With PBE, we obtain for monoclinic titanium ruthenium oxide (TiRuO4) in P21/c, No. 14 a minimum first-shell distance around O of 1.986 Å and a distance from oxygen to the furthest atom in its first coordination sphere of 2.059 Å.

In the lab, unstrained CsI (Pm-3m) shows a band gap of 6.4 eV (host lattice of activated phosphor). Calculations on CsI in Fm-3m (+1% biaxial strain in the (111) plane) with HSE06@PBE yield a calculated lowest direct band-gap energy E_dir of 4.909 eV.

With SCAN, we obtain for tetragonal PtCoAl2 intermetallic in P4/mmm, No. 123 (remark: doubtful: it includes the strain energy of another functional's geometry) a formation energy of -0.97 eV/atom.

With LDA (VWN), we obtain for rhombohedral lanthanum iron scandium oxide (La2FeScO6) in R-3, No. 148 a near-Fermi-level density of states (DOS, window half-width ≈ 0.2 eV) of 0.534 states/eV per atom, a degree of spin polarisation around EF of -5.83 % and a largest on-site spin moment of 3.456 μ_B.